Simulation summary

Within r²SCAN+D3(BJ), the As_Se defect (site 2 of 3) in a sheet of PdSe6I2 (1 in 24) is found to have a total magnetization of the cell of 1 μ_B and a max. atomic spin moment ms of 0.407 μ_B.
Within r²SCAN+rVV10, the Ni_Br^× defect in tetragonal NiCsC2N2Br (space group #139) (28-atom cell) is found to have a total magnetization of the cell of 5 μ_B and a max. atomic spin moment ms of 1.619 μ_B.
The V_P^× defect (next to 1 Ga and 3 In) in trigonal Ga4In2P3Sb3 (space group #156) (48-atom cell) was studied in DFT (r2SCAN) (remark: doubtful), where its total magnetization of the cell equals 0.288 μ_B and its max. atomic spin moment ms equals 0.032 μ_B.
Within mBEEF, the Te_Br defect in orthorhombic PdTl2Cl3Br (space group #38) (1 in 4) is found to have a total magnetization of the cell of 1 μ_B and a max. atomic spin moment ms of 0.398 μ_B.
Within hybrid DFT (HSE06), the V_Co^× defect in tetragonal CoMn2Ge (space group #123) (32-atom cell) is found to have a total magnetization of the cell of 69.32 μ_B and a max. atomic spin moment ms of 3.725 μ_B.
Within DFT (r2SCAN), a neutral Se vacancy (site 2 of 3) in Ba2TiSe4 (space group P21/m) (28-atom cell) is found to have a total magnetization of the cell of 2 μ_B and a max. atomic spin moment ms of 1.141 μ_B.
The V_Li^× defect (site 2 of 2) in gamma-lithium thiophosphate (32-atom cell) was studied in DFT (PBEsol), where its total magnetization of the cell equals 0.909 μ_B and its max. atomic spin moment ms equals 0.097 μ_B.
The H_i^× defect in tetragonal strontium tellurate (SrTeO4) (space group #88) (24-atom cell) was studied in DFT (r2SCAN), where its total magnetization of the cell equals 1 μ_B and its max. atomic spin moment ms equals 0.196 μ_B.
Within vdW-DF-C09, the P_S defect in orthorhombic LuSBr (space group #59) (1 in 8) is found to have a total magnetization of the cell of 1 μ_B and a max. atomic spin moment ms of 0.561 μ_B.
The V_Co^× defect (14-fold site) in tetragonal Al5PtCo2Ru2 (space group #99) (40-atom cell) was studied in DFT (PBEsol) (remark: doubtful), where its total magnetization of the cell equals 0.845 μ_B and its max. atomic spin moment ms equals 0.422 μ_B.
The Zr_Ta defect in orthorhombic tantalum pentoxide (Ta2O5) (space group #59) (12.5% Zr) was studied in TASK (remark: doubtful: the moment doesn't fit the electron count, so bands are partly filled on this k-mesh), where its total magnetization of the cell equals 0.760 μ_B and its max. atomic spin moment ms equals 0.179 μ_B.
Within HSE03, Al substituting for In in Ni3In (space group P63/mmc) (1 in 6) (remark: doubtful) is found to have a total magnetization of the cell of 10.39 μ_B.